DFT-LDA predicts that AlGa$_3$N$_2$P$_2$ in P3m1 (biaxially strained by +1.6% in the (0001) plane) has a N(E$_F$) of 0.104 states/eV per atom.
GGA-PBEsol gives NaBa$_3$N in P6$_3$/mmc a V/N of 41.0 Å³ per atom.